formula & symmetry & system & functional & remark & surface energy γ [J/m2] \\
\hline
Pt2Si (diplatinum silicide) & I4/mmm, No. 139 & (100) slab, 7.9 Å thick layer & PBEsol & - & 1.85 \\
TaNiAl2 & I-4m2 & (100) surface, 3.7 Å film & LDA & - & 1.95 \\
LiMnPO4 (lithium manganese(II) phosphate) & I-4, No. 82 & (100) slab, 4.8 Å thick layer & LDA & doubtful: it includes the strain energy of another functional's geometry & 0.60 \\
TaVH & Fdd2 & (010) surface, 9.1 Å film & LDA & doubtful: it includes the strain energy of another functional's geometry & 2.27 \\
rock-salt ScSe & Fm-3m & (001) surface, 10.8 Å film & r2SCAN & doubtful: it includes the strain energy of another functional's geometry & 0.32 \\
(111)-oriented cubic cadmium difluoride surface & - & 15.8 Å thick layer & PW91 & doubtful: it includes the strain energy of another functional's geometry & 0.33 \\
(100)-oriented ordered Ge0.5Si0.5O2 surface & P-421m, No. 113 & 4.3 Å thick layer & PBEsol & - & 1.12 \\
(110)-oriented L10 NiPd surface & - & 11.5 Å thick layer & EAM (force field) & - & 1.64 \\
2H-CuInO2 & P63/mmc & (11-20) surface, 8.3 Å film & SevenNet-l3i5+D3(BJ) (machine-learned potential) & - & 1.04 \\
(100)-oriented PtNiGe2 surface & Pmn21, No. 31 & 5.4 Å thick layer & PBEsol & - & 1.52 \\
TiS & P63/mmc & (10-10) surface, 5.6 Å film & PBEsol & doubtful: it includes the strain energy of another functional's geometry & 1.21 \\
(010)-oriented WGeSi surface & Cmcm, No. 63 & 12.1 Å thick layer & r2SCAN & doubtful: it includes the strain energy of another functional's geometry & 2.03 \\